AlB2-type CrB$_{2}$, biaxial ε$_{∥}$ = +1.5%, (11$\bar{2}$0) plane / MACE-MPA-0 (machine-learned potential) / strain energy: 5.601 meV/atom / mean in-plane stress σ$_{∥}$ (positive = tensile): 7.644 GPa
γ-Si$_{3}$N$_{4}$, biaxial ε$_{∥}$ = +2%, (111) plane / MACE-MPA-0 (machine-learned potential) / strain energy: 17.79 meV/atom / mean in-plane stress σ$_{∥}$ (positive = tensile): 16.09 GPa
tetragonal ordered AlAs$_{0.5}$Sb$_{0.5}$ in P$\bar{4}$m2, biaxial ε$_{∥}$ = +2.4%, (001) plane / SCAN+rVV10 / strain energy: 9.035 meV/atom / mean in-plane stress σ$_{∥}$ (positive = tensile): 2.272 GPa
tetragonal ordered Sc$_{0.5}$In$_{0.5}$N in P$\bar{4}$m2, +0.75% [001] uniaxial strain / r2SCAN meta-GGA / strain energy: 0.178 meV/atom / applied uniaxial stress (σ > 0 for tension): 0.576 GPa
orthorhombic Al1 N3 Y2 in Immm, biaxial ε$_{∥}$ = +1.6%, (010) plane / PET-OMat-S (machine-learned potential) / strain energy: 6.658 meV/atom / mean in-plane stress σ$_{∥}$ (positive = tensile): 4.924 GPa
rock-salt SrO in Fm$\bar{3}$m, under biaxial strain of +1.6% in the (001) plane, other dimensions fixed / PET-OMat-S (machine-learned potential) / strain energy: 5.358 meV/atom / mean in-plane stress σ$_{∥}$ (positive = tensile): 2.913 GPa
3R-WSe2 in R3m, +0.5% biaxial strain in the (0001) plane / vdW-DF2 / strain energy: 0.618 meV/atom / mean in-plane stress σ$_{∥}$ (positive = tensile): 0.864 GPa
rhombohedral S2 Sn1 Zn1 in R3m, biaxial ε$_{∥}$ = +1.5%, (0001) plane / rev-vdW-DF2 / strain energy: 3.585 meV/atom / mean in-plane stress σ$_{∥}$ (positive = tensile): 1.558 GPa
hexagonal C2 Si1 Ti1 in P6$_{3}$mc, biaxial ε$_{∥}$ = -4.5%, (10$\bar{1}$0) plane / r2SCAN meta-GGA / strain energy: 55.08 meV/atom / mean in-plane stress σ$_{∥}$ (positive = tensile): -17.08 GPa
Ga2AlP2As in P3m1, +1.2% biaxial strain in the (0001) plane / DFT (PBEsol) / strain energy: 3.041 meV/atom / mean in-plane stress σ$_{∥}$ (positive = tensile): 2.070 GPa
orthorhombic B1 Cl1 Se1 in Amm2, +1% [010] uniaxial strain / DFT-LDA / strain energy: 0.074 meV/atom / applied uniaxial stress (σ > 0 for tension): 0.159 GPa
SiO2 in P21/c, -2.4% biaxial strain in the (001) plane / r2SCAN+D3(BJ)-ATM / strain energy: 1.716 meV/atom / mean in-plane stress σ$_{∥}$ (positive = tensile): -0.861 GPa